1. TiTaSi (P31m, no. 157), substitutional Ge impurity at the Si site (Ge_Si) (6-fold site), 1 out of 9: DFT-PBEsol (remark: doubtful: the average over energy may be far from the value at the Fermi level itself, and can even change the other way) D(E) averaged from about 0.4 eV below to about 0.4 eV above E_F 0.785 states/eV per atom
2. MnCo4Ni4, (100) film, ~11 Å thick, indexed on the ordered crystal's axes, outermost Ni replaced by Pt: DFT-HSE06 work function 4.5 eV
3. Nb2Pd (Fmmm, no. 69): DFT (LDA) D(E) averaged from about 0.4 eV below to about 0.4 eV above E_F 0.766 states/eV per atom
4. Ge3Te4 (C2/m, no. 12), (0 0 1) facet, 12.4 Å slab: GAM calculated E_g 0.0 eV
5. half-Heusler LuPtSb (F-43m), Au substituting for Pt, 1 in 8: DFT-r2SCAN cell parameter a 6.520 Å, average distance from the dopant site to its 8 nearest neighbors 2.866 Å, ΔV_atom/V_atom 1.272 %
6. Pt2SSe2Te (P2_1, no. 4), sheet, thickness 1 layer: DFT-HSE06 (remark: doubtful) CBM effective mass 0.62 m0
7. Al3BN2P2 (P-4m2, no. 115), neutral missing N atom (v_N), vs. pure elements, 64 atoms/cell: TM (remark: doubtful: it includes the strain energy of another functional's geometry) defect formation enthalpy ΔH_f 5.0 eV
8. CuInTe2 (Pmn2_1, no. 31), neutral native Cu interstitial (Cu_i), 32 atoms per supercell: DFT-HSE06 calculated energy gap between occupied and unoccupied states 0.000 eV